G0W0 from r²SCAN predicts that Al2MgSiN4 (space group Pmn2_1) has a calculated QP gap at the G0W0 level of 6.44 eV.